DFT results

Within DFT (PBEsol), the (0001) surface plane of La2O3 (space group #167) (5.1 Å slab) is found to have an ionization potential of 3.41 eV.